DFT results

Hg1 Mg16 P16 Sr7 [Cm] by r²SCANh -> calculated band gap 1.8 eV
Al1 Cu1 Hg2 Te4 [Pmn21] by r²SCAN+rVV10 -> calculated band gap 0.5 eV
ZnC4O4N6H10Cl2 [P21/c] by HSE06+D3 -> calculated band gap 6.2 eV
Ga4 Sb2 Sn1 Te1 [I-42m] by HSE06 -> calculated band gap 0.8 eV
LaCdPO [R-3m] by HSE06 -> calculated band gap 2.1 eV
Ba3HfTa4O15 [Pc] by HSE06 -> calculated band gap 3.9 eV
Ca7 N6 Sn1 [Ibam] by HSE06 -> calculated band gap 2.1 eV
F1 O12 Sn5 V3 [P63/m] by HSE06 -> calculated band gap 3.2 eV
Ba2 Mo1 O4 [I4/mmm] by r²SCAN+rVV10 -> calculated band gap 0.0 eV
As4 Ge1 Si1 Zn2 [I-4] by HSE06 -> calculated band gap 1.4 eV
Pr3Re2O9 [P-1] by HSE06 (remark: 4f levels left out) -> calculated band gap 1.1 eV
Br4 F2 Rb2 Ti1 [I4/mmm] by HSE06+D3 -> calculated band gap 2.7 eV